First-principles data

compound	system	method	remark	result
surface reaction OCHCC(O)O_ads → CC(O)O_ads + HCO_ads over Ir(100)	-	r2SCAN+rVV10//rev-vdW-DF2	the same calculation in rev-vdW-DF2 missed its lab check	activation barrier from the adsorbed reactant 1.23 eV
aqueous [MoO2(C2HO4)2(H2O)]	octahedral, singlet, ligand bound by 3 carboxyl O, protonated at carboxyl O ×2; ligand, in any protonation state: oxalate	B3LYP-D4/C-PCM with 12 explicit outer waters	-	mean bond length from Mo to the ligand's carboxyl O 2.099 Å; mean bond length from Mo to oxo 1.699 Å; mean bond length from Mo to water 2.175 Å; number of hydrogen bonds donated to the outer waters 4; number of hydrogen bonds accepted from the outer waters 7
bilayer of GaSe-type GaInS2 (S-In-Ga-S from the bottom) on PtSe2 in AbC BccB stacking	stacking notation starts at the bottom, capitals mark anions, common in-plane lattice imposed on the layers	LDA	not checked against measurements	energy relative to AbC AbbA stacking 6.87 meV per unit cell; interlayer spacing between the facing atomic planes 2.920 Å; electrostatic potential step (vacuum above minus below) 374.4 mV; interlayer shear mode of rigid layers 14.1 cm-1; interlayer breathing mode of rigid layers 28.8 cm-1
tetragonal (P4mm) PbTiO3(001) sandwiched between short-circuited Cr(001) electrodes	16 cation planes thick, ending in TiO2 below and PbO above, bcc Cr strained to fit the film, abrupt single-domain model	r2SCAN+rVV10	not checked against measurements; carriers spilled into the film in r2SCAN+rVV10, so barriers and fields reflect a pinned band edge, not the interface; sensitive to the k-mesh; such voltages were far off in lab checks, mostly with the wrong sign	built-in voltage (top electron barrier minus bottom, at zero displacement field) -0.23 V
a-SiO2 (4.1 F/nm²)	etch step (*O)2SiF2 + HF(g) + HF(g) → (*O)SiF3 + *OH + HF(g) (HF breaking the Si-O back bond, with a second HF as the proton's relay; once the site has reacted with 1 HF), 1.45 nm² slab cell, reaction at the Si with starting bonds of 1.56 and 1.57 Å to F and 1.60 and 1.60 Å to O, of which the 1.60 Å one is cleaved	HSE06-D3(BJ)//r2SCAN+rVV10 with a CCSD(T) cluster correction	not checked against measurements; one patch of a glass that a learned potential made; one site of one small amorphous model; the surface is metastable, as it has a lower form	co-adsorption energy of both molecules before reaction (negative if bound) -0.69 eV; reaction energy (from the separated reactants to the separated products) -0.60 eV; reaction energy (from the separated reactants to the adsorbed products, before desorption) -0.94 eV; desorption energy of the gaseous product 0.34 eV
glassy ZrSiO4	reaction Si-O + NH3 → Si-NH2 + H-O of one molecule with one Si-O bond, for a representative 1.68 Å bond between the Si under attack (bound to 4 O) and the leaving-group O (bound to 2 Si and 1 Zr, at 87° and 123° to the bond)	PBE0-D3(BJ) on r2SCAN+rVV10 geometries	a learned potential made the glass; the highest of 3 saddles; a higher saddle may lie on the way	theoretical gap of the cell at Γ (at the transition state) 5.45 eV
Pr-doped polar orthorhombic ZrO2 (Pca2₁) with Pr on 6.25% of cation sites and charge-compensating vacancies on 1.56% of O sites	fully relaxed, one Zr30Pr2O63 SQS, lowest unconstrained polarization switching pathway found for 32 f.u.	HSE06 on r2SCAN+rVV10 geometries	4f levels left out	theoretical band gap (at the transition state) 5.1 eV
Zn2SnO4 (P4122) with Ti on 12.5% of the Zn sites (3.1×10²¹ cm⁻³)	periodic array of neutral dopants, site beside 6 O, at the undoped r2SCAN lattice, no spin-orbit coupling	LAK on r2SCAN geometries	not checked against measurements; dopant states pin the Fermi level, so the carrier count is an estimate; the valence band edge is ill-defined	mean energy of the second-lowest majority-spin Ti d level in the conduction band (above the valence band edge) 4.06 eV; bottom of the second-lowest majority-spin Ti d level in the conduction band (above the valence band edge) 3.93 eV; top of the second-lowest majority-spin Ti d level in the conduction band (above the valence band edge) 4.13 eV; filling of the second-lowest majority-spin Ti d level in the conduction band 15 %; share on Ti of the second-lowest majority-spin Ti d level in the conduction band 81 %
O vacancy with added F near the HfO2/Si(001) interface	2.7 Å inside the amorphous HfO2 layer from interface 1, the top (001) Si face	r2SCAN	one site in one model; shallow levels aren't counted; a nearby site is lower; a lower state of another sort isn't counted	stable charge across the gap of Si 1 e
monoclinic gallium oxide	pair made of a Fe-on-Ga substitution and a S-on-O substitution (Fe_{Ga}–S_{O}), charge +2, spin 5/2, on the O site with 3 Ga at a mean 1.91 Å and the Ga site with 6 O at a mean 2.00 Å, about C1 symmetry, nucleus: Fe with 5 O at 1.94 to 2.10 Å and 1 S at 2.63 Å, part of the defect and with the most spin	HSE06	transition-metal guests' couplings missed their lab check; the orbital term is left out, and may be large	isotropic ⁵⁷Fe hyperfine coupling a -19.5 MHz; axial ⁵⁷Fe hyperfine coupling b (A∥ = a + 2b) -0.14 MHz
clean TiO2 anatase (101)	ordered monolayer of the carboxylic acid C7HF5O2 (R-COOH → RCOO* + H*, R = pentafluorophenyl, H* on a surface anion)	r2SCAN+rVV10 on rev-vdW-DF2 geometries	not checked against measurements; a small difference, which magnifies errors	reaction energy per added molecule (on going from 2.07 to 2.58 per nm², negative if favourable) -2.4 eV; reaction energy per added molecule (on going from 2.58 to 3.45 per nm², negative if favourable) -1.9 eV
the reaction AlH(CH3)2* → AlH(CH3)* + CH3* on Al-terminated Al3Ta(110) precovered with 7.2 Br per nm²	1.4 nm² cell	rev-vdW-DF2	this method missed its lab check on clean surfaces' barriers; the layer has a lower arrangement that the search missed; the surface itself rearranges; counts from the reactant's rearranged layer; the top may be too high, as its layer is in a higher form than the reactant's; may include a further rebuilding of the surface; it binds differently on the clean surface	energy of the transition state less that on the clean surface, both relative to the gas 0.70 eV
amorphous gallium zinc oxide with an atomic Ga:Zn ratio of 1:5	O atom (bonded to 3 Zn; 2.36 Å from the defect) at interstitial H (charge -1; as a hydroxyl; nearest metals Ga at 2.4 Å, Zn at 2.6 Å, Zn at 2.7 Å, Zn at 2.8 Å and Zn at 2.8 Å)	HSE06 on r2SCAN geometries	such values missed their lab check; a learned potential made the glass; metals trap two of the electrons, and in HSE06 such forms are almost never as stable as charge +1; includes a lasting rearrangement of the glass	quadrupole coupling C_Q of ¹⁷O 4.63 MHz
argutite (germanium dioxide)	Hg-on-Ge substitution (Hg_{Ge}), net spin moment: 0 μB for charge +2, 1 μB for charge +1	r2SCAN	a lower electronic state was found; one charge would lose its carrier to a band; the carrier changes its orbital on the way; from an extrapolated curve; such barriers missed their lab check, and real ones can be far lower	classical capture barrier from the configuration-coordinate curves (electron capture at charge +2) 2.08 eV; classical capture barrier from the configuration-coordinate curves (hole capture at charge +1) 0.51 eV
clean β-Mo2N(001) surface	etch step *NH + HF(g) → F (on 1 Mo) + *NH-H (HF splitting its H-F bond; once the site has reacted with 1 HF), simulation cell with a 1.44 nm² cross-section parallel to the surface	r2SCAN+rVV10	r2SCAN+rVV10's magnetism here may be an artefact; the saddle covers only a later part of the step; the surface is metastable, as it has a lower form	zero-point correction to the activation barrier (from the adsorbed state) -0.03 eV; zero-point correction to the transition-state energy (relative to the separated reactants) 0.02 eV
amorphous indium gallium oxide with an atomic In:Ga ratio of 1:2	Ga atom (bonded to 4 O; 2.99 Å from the defect) at interstitial H (charge +1; as a hydroxyl; nearest metals Ga at 2.3 Å, Ga at 2.4 Å, In at 2.8 Å, Ga at 3.0 Å and Ga at 3.0 Å)	r2SCAN	such values missed their lab check; a learned potential made the glass	quadrupole coupling C_Q of ⁷¹Ga 17.8 MHz; field-gradient asymmetry η 0.72
boundary diffusion of the substitutional-Si/Rh-site-vacancy pair along the Σ3 (111) symmetric tilt boundary with [1-10] tilt axis in CsCl-type RhAl	-	RPBE	not checked against measurements; a path might leave an antisite behind	migration barrier (along [1-10]) 1.76 eV; migration barrier (along [11-2]) 1.76 eV; migration barrier in the easiest direction minus the bulk's -1.33 eV; migration barrier in the easiest direction minus the bulk's, plus the segregation energy -3.91 eV
Ge(100)-(2×1):Cl (one Cl per dimer atom) with 12.5 O per nm² adsorbed	reaction O(g) → O(surface), simulation cell with a 1.28 nm² cross-section parallel to the surface	rev-vdW-DF2//r2SCAN+rVV10	r2SCAN+rVV10 missed its lab check on metals; a rebuilt layer, which a real surface needn't reach	mean reaction energy (from zero up to this coverage) -5.47 eV
gas-phase reaction PtF4 → PtF3 + F	-	a collision-limit estimate on CCSD(T)//PBE0-D3(BJ) with Lindemann falloff	not checked against measurements; the program warned about an electronic state; spin-orbit coupling is treated only roughly	log10 of an upper bound on the rate constant in s⁻¹ (300 °C, in 100 Pa of N2) -9.5
Co(0001) (clean surface)	ordered monolayer of the thiol C6H5F9S (R-SH → RS* + ½ H2, R = 1H,1H,2H,2H-perfluorohexyl), 2.72 molecules/nm², 1 per cell	optB88-vdW on rev-vdW-DF2 geometries	not checked against measurements; uncertain by about 0.2 μB	change in the ferromagnetic slab's spin moment on coating -0.7 μB per molecule
the reaction CH3CH(CH3)OH* → CH3CH(CH2)OH* + H* on Mo(110) precovered with 1.1 PhMe per nm²	1.75 nm² cell	harmonic transition-state theory on r2SCAN+rVV10//rev-vdW-DF2	the same calculation in rev-vdW-DF2 missed its lab check on clean surfaces' barriers; may be too fast, as any rise to the separated fragments isn't counted	log10 of the forward rate constant in s⁻¹ (200 °C) 5.4; log10 of the forward rate constant in s⁻¹ (300 °C) 6.6; log10 of the forward rate constant in s⁻¹ (400 °C) 7.5
AlH3(N(CH3)3) adsorbed on Rh(111) precovered with 1.3 hfac per nm²	1.57 nm² cell, hfac: hexafluoroacetylacetonate	optB88-vdW//rev-vdW-DF2	the same calculation in rev-vdW-DF2 missed its lab check on clean surfaces; it may split as it lands	adsorption energy (negative if bound) -4.56 eV
Co substituting for Si at the coincidence interface of tetragonal WSi2(110) with Ti-terminated TiN(111)	one solute atom per 0.71 nm², matched at 4:9 surface cells, rotated by 0.2°, TiN strained by 1.2% and 0.4%	RPBE	the same calculation in r2SCAN missed its lab check; an idealized interface, with no sites tried inside the TiN; the conductor would break within itself first	Rice-Wang change in the work of separation per solute atom (negative if embrittling) (solute on the TiN fracture surface) 0.85 eV
N on O's site with added F near the interface of amorphous SiO2 on amorphous InGaZnO4 (model 2)	1.5 Å into the amorphous InGaZnO4 from interface 1	r2SCAN	one site in one model; one charge is only metastable; the glass itself may hold the carrier; the same calculation in HSE06 missed its lab check	transition level above valence band of amorphous InGaZnO4 (-1/-2) 2.33 eV